First-principles data

1. NiRhAgCu$_3$ (I4/mmm, #139): HSE06 near-Fermi-level density of states (DOS, window half-width ≈ 0.4 eV) 0.329 states/eV per atom, spin polarization near the Fermi level -3.19 %, largest on-site spin moment 0.972 Bohr magnetons
2. VRuCoSi$_3$ (R3m, #160): r2SCAN near-Fermi-level density of states (DOS, window half-width ≈ 0.4 eV) 0.553 states/eV per atom
3. TiV$_4$W (F-43m, #216): rSCAN near-Fermi-level density of states (DOS, window half-width ≈ 0.4 eV) 1.382 states/eV per atom
4. ZrHg (P4/mmm, #123), Ta-on-Zr substitution, sublattice concentration 1/16: r2SCAN near-Fermi-level density of states (DOS, window half-width ≈ 0.4 eV) 0.874 states/eV per atom
5. Y$_3$Ir$_2$Ga$_9$ (C2/m, #12): TM near-Fermi-level density of states (DOS, window half-width ≈ 0.4 eV) 0.263 states/eV per atom
6. Hf$_5$Al$_2$N$_3$ (R-3m, #166): OFR2 near-Fermi-level density of states (DOS, window half-width ≈ 0.4 eV) 0.330 states/eV per atom
7. MgTi2Pd4Zn (R-3m): PBEsol near-Fermi-level density of states (DOS, window half-width ≈ 0.4 eV) 0.830 states/eV per atom
8. BaScAu (P4/nmm, #129), Hf-on-Sc substitution, sublattice concentration 1/8: PBEsol near-Fermi-level density of states (DOS, window half-width ≈ 0.4 eV) 1.206 states/eV per atom